Simulation summary

Formula & Symmetry & Case & Theory & Result \\
\hline
GaTi$_2$ & No. 194 & at 2.5 GPa & GGA-PBE & N(E) within ~0.2 eV of E$_F$ 1.086 states/eV per atom \\
BAlNP & R3m & - & PET-OMAD-S (machine-learned potential) & mean atomic volume 11.4 Å^3/atom \\